Calculated properties

nickel platinum boride (NiPt₂B₂) (R-3m), (10-14) surface plane, NM calculation
functional: PBE
remark: perhaps lowered by a distortion
γ_surf: 1.09 J/m2

MgAu9 (P2/m), (001) surface
functional: r2SCAN
γ_surf: 0.87 J/m2